Formula & Space group & Method & Bulk modulus [GPa] \\
\hline
Mn4Ir7Ge6 & Im-3m, #229 & DFT-r2SCAN & 193 \\
Rb2Ca2Si3O9 & Pc, #7 & DFT-r2SCAN & 64 \\
MgGa4S7 & Pmn21, #31 & DFT-r2SCAN & 29 \\
AgV2F12 & P-1 & r2SCAN+rVV10 & 22 \\
ZrRh2Pd & P4/mmm, #123 & DFT-r2SCAN & 215 \\
Ba8Sr6Ir & R-3, #148 & DFT-r2SCAN & 10 \\
FeV2O6 & C2/m & r2SCAN+U & 55 \\
Ta8Rh & I4/mmm, #139 & DFT-r2SCAN & 216 \\
Y5SnTe5 & C2/m & r2SCAN+rVV10 & 52 \\
Co3Ir & I4/mmm, #139 & DFT-r2SCAN & 231 \\
TaNbRu & P3m1 & DFT-r2SCAN & 241 \\
La2PtCu & Amm2, #38 & DFT-r2SCAN & 68 \\